DFT results

[r2SCAN] demartinite (potassium hexafluorosilicate): rigidity modulus = 15.9 GPa, modulus of elasticity in tension = 40.5 GPa, Poisson's ratio ν = 0.28, ρ = 2.95 g/cm^3, inverse volume compressibility = 30.3 GPa, universal anisotropy index A^U = 0.03; vs expt.: K2SiF6 (hieratite, Fm-3m): density = 2.665 g/cm³ (synthetic)
[r2SCAN] Ti₆CoCu [I4/mmm, no. 139]: rigidity modulus = 59.1 GPa, modulus of elasticity in tension = 154 GPa, Poisson's ratio ν = 0.30, ρ = 5.50 g/cm^3, inverse volume compressibility = 127 GPa, universal anisotropy index A^U = 1.0
[r2SCAN] PdIrF₆ [R3̄, no. 148]: rigidity modulus = 20.1 GPa, modulus of elasticity in tension = 51.5 GPa, Poisson's ratio ν = 0.28, ρ = 6.50 g/cm^3, inverse volume compressibility = 36.9 GPa, universal anisotropy index A^U = 3.6
[r2SCAN+rVV10] Ag₃SF₆ [Cmc2₁, no. 36]: rigidity modulus = 7.2 GPa, modulus of elasticity in tension = 20.2 GPa, Poisson's ratio ν = 0.40, ρ = 5.40 g/cm^3, inverse volume compressibility = 32.1 GPa, universal anisotropy index A^U = 6.0
[r2SCAN+U] Ga₂AlCrO₆ [R3, no. 146]: rigidity modulus = 122 GPa, modulus of elasticity in tension = 312 GPa, Poisson's ratio ν = 0.28, ρ = 5.56 g/cm^3, inverse volume compressibility = 239 GPa, universal anisotropy index A^U = 0.17
[r2SCAN+rVV10] C₉H₉N₅O₃ [Cc, no. 9]: rigidity modulus = 3.9 GPa, modulus of elasticity in tension = 10.9 GPa, Poisson's ratio ν = 0.39, ρ = 1.55 g/cm^3, inverse volume compressibility = 15.3 GPa, universal anisotropy index A^U = 3.4
[r2SCAN+rVV10] CH₃CoNa₃O₇P₂ [P2₁/m, no. 11]: rigidity modulus = 23.9 GPa, modulus of elasticity in tension = 61.5 GPa, Poisson's ratio ν = 0.29, ρ = 2.74 g/cm^3, inverse volume compressibility = 44.9 GPa, universal anisotropy index A^U = 0.71
[r2SCAN+U] MgCo₂(PO₄)₂ [P2₁/c, no. 14]: rigidity modulus = 39.1 GPa, modulus of elasticity in tension = 102 GPa, Poisson's ratio ν = 0.30, ρ = 3.45 g/cm^3, inverse volume compressibility = 80.1 GPa, universal anisotropy index A^U = 0.54
[r2SCAN] Sc₂NiAuC [P4/mmm, no. 123]: rigidity modulus = 65.7 GPa, modulus of elasticity in tension = 170 GPa, Poisson's ratio ν = 0.30, ρ = 7.76 g/cm^3, inverse volume compressibility = 138 GPa, universal anisotropy index A^U = 0.52
[r2SCAN] LaYPd₄ [Cmcm, no. 63]: rigidity modulus = 37.0 GPa, modulus of elasticity in tension = 99.3 GPa, Poisson's ratio ν = 0.34, ρ = 8.91 g/cm^3, inverse volume compressibility = 104 GPa, universal anisotropy index A^U = 0.13
[r2SCAN+rVV10] Cd₃TeSe₂ [Fdd2, no. 43]: rigidity modulus = 14.1 GPa, modulus of elasticity in tension = 38.8 GPa, Poisson's ratio ν = 0.37, ρ = 5.69 g/cm^3, inverse volume compressibility = 49.8 GPa, universal anisotropy index A^U = 1.2
[r2SCAN] Sc6In2ON [Fm-3m]: rigidity modulus = 80.1 GPa, modulus of elasticity in tension = 193 GPa, Poisson's ratio ν = 0.20, ρ = 5.00 g/cm^3, inverse volume compressibility = 108 GPa, universal anisotropy index A^U = 0.02
[r2SCAN+rVV10] C₁₄H₁₂O₅S [P1̄, no. 2]: rigidity modulus = 4.0 GPa, modulus of elasticity in tension = 10.7 GPa, Poisson's ratio ν = 0.34, ρ = 1.54 g/cm^3, inverse volume compressibility = 10.7 GPa, universal anisotropy index A^U = 4.9
[r2SCAN] MgPd₂Ga₂ [P4/mbm, no. 127]: rigidity modulus = 47.3 GPa, modulus of elasticity in tension = 126 GPa, Poisson's ratio ν = 0.33, ρ = 7.90 g/cm^3, inverse volume compressibility = 125 GPa, universal anisotropy index A^U = 0.24
[r2SCAN+rVV10] Cs₈In₂O₇ [P2₁/c, no. 14]: rigidity modulus = 12.8 GPa, modulus of elasticity in tension = 34.2 GPa, Poisson's ratio ν = 0.34, ρ = 5.34 g/cm^3, inverse volume compressibility = 34.3 GPa, universal anisotropy index A^U = 0.52
[r2SCAN] Sc₄Ru₂CuAl [R3̄m, no. 166]: rigidity modulus = 44.5 GPa, modulus of elasticity in tension = 119 GPa, Poisson's ratio ν = 0.34, ρ = 5.73 g/cm^3, inverse volume compressibility = 121 GPa, universal anisotropy index A^U = 0.48
[r2SCAN] CaFePN [P4/nmm, no. 129]: rigidity modulus = 81.6 GPa, modulus of elasticity in tension = 204 GPa, Poisson's ratio ν = 0.25, ρ = 4.35 g/cm^3, inverse volume compressibility = 136 GPa, universal anisotropy index A^U = 0.11
[r2SCAN] La₅Pb₃Sb [P6₃/mcm, no. 193]: rigidity modulus = 23.0 GPa, modulus of elasticity in tension = 58.2 GPa, Poisson's ratio ν = 0.27, ρ = 7.73 g/cm^3, inverse volume compressibility = 34.7 GPa, universal anisotropy index A^U = 1.9
[r2SCAN] Ca4Mg3Zn2 [C2/m]: rigidity modulus = 10.1 GPa, modulus of elasticity in tension = 26.8 GPa, Poisson's ratio ν = 0.32, ρ = 2.35 g/cm^3, inverse volume compressibility = 23.0 GPa, universal anisotropy index A^U = 13
[r2SCAN] TmCoC2 [Amm2]: rigidity modulus = 108 GPa, modulus of elasticity in tension = 272 GPa, Poisson's ratio ν = 0.26, ρ = 9.16 g/cm^3, inverse volume compressibility = 178 GPa, universal anisotropy index A^U = 0.49
[r2SCAN] Zr₃Ni₂IrAl₃ [P6̄2m, no. 189]: rigidity modulus = 55.5 GPa, modulus of elasticity in tension = 149 GPa, Poisson's ratio ν = 0.34, ρ = 7.43 g/cm^3, inverse volume compressibility = 154 GPa, universal anisotropy index A^U = 2.4
[r2SCAN] Cr₄GeAsN₂ [P6̄m2, no. 187]: rigidity modulus = 91.2 GPa, modulus of elasticity in tension = 229 GPa, Poisson's ratio ν = 0.26, ρ = 6.67 g/cm^3, inverse volume compressibility = 158 GPa, universal anisotropy index A^U = 0.02
[r2SCAN] UPSe [P4/nmm, no. 129]: rigidity modulus = 47.3 GPa, modulus of elasticity in tension = 120 GPa, Poisson's ratio ν = 0.27, ρ = 8.85 g/cm^3, inverse volume compressibility = 85.2 GPa, universal anisotropy index A^U = 0.30
[r2SCAN] Sr₃AgAl₄ [Pmmn, no. 59]: rigidity modulus = 11.2 GPa, modulus of elasticity in tension = 30.5 GPa, Poisson's ratio ν = 0.36, ρ = 3.45 g/cm^3, inverse volume compressibility = 36.3 GPa, universal anisotropy index A^U = 16
[r2SCAN] IrPdZnIn [Pmmm, no. 47]: rigidity modulus = 61.6 GPa, modulus of elasticity in tension = 166 GPa, Poisson's ratio ν = 0.35, ρ = 12.9 g/cm^3, inverse volume compressibility = 178 GPa, universal anisotropy index A^U = 2.0
[r2SCAN] 2H-copper indium oxide [P6₃/mmc, no. 194]: rigidity modulus = 39.8 GPa, modulus of elasticity in tension = 109 GPa, Poisson's ratio ν = 0.37, ρ = 6.39 g/cm^3, inverse volume compressibility = 133 GPa, universal anisotropy index A^U = 2.4
[r2SCAN] Ta₂Nb₅Al [I4/mmm, no. 139]: rigidity modulus = 45.4 GPa, modulus of elasticity in tension = 125 GPa, Poisson's ratio ν = 0.38, ρ = 9.93 g/cm^3, inverse volume compressibility = 172 GPa, universal anisotropy index A^U = 0.13
[r2SCAN+U] Ca₂Ni₂O₅ [Pbam, no. 55]: rigidity modulus = 55.2 GPa, modulus of elasticity in tension = 144 GPa, Poisson's ratio ν = 0.30, ρ = 4.60 g/cm^3, inverse volume compressibility = 122 GPa, universal anisotropy index A^U = 0.95
[r2SCAN] MgAg₁₂Ga₃ [P4/mmm, no. 123]: rigidity modulus = 21.6 GPa, modulus of elasticity in tension = 60.3 GPa, Poisson's ratio ν = 0.39, ρ = 9.29 g/cm^3, inverse volume compressibility = 94.5 GPa, universal anisotropy index A^U = 4.5
[r2SCAN] Rb₃TeO₄F [P4̄3m, no. 215]: rigidity modulus = 11.0 GPa, modulus of elasticity in tension = 29.1 GPa, Poisson's ratio ν = 0.32, ρ = 3.78 g/cm^3, inverse volume compressibility = 27.5 GPa, universal anisotropy index A^U = 0.68
[r2SCAN] ScMo₃ [Immm, no. 71]: rigidity modulus = 67.7 GPa, modulus of elasticity in tension = 181 GPa, Poisson's ratio ν = 0.34, ρ = 8.31 g/cm^3, inverse volume compressibility = 184 GPa, universal anisotropy index A^U = 0.45
[r2SCAN] Nd₃NiGa₁₀ [Pmmm, no. 47]: rigidity modulus = 58.6 GPa, modulus of elasticity in tension = 143 GPa, Poisson's ratio ν = 0.22, ρ = 7.21 g/cm^3, inverse volume compressibility = 84.6 GPa, universal anisotropy index A^U = 0.08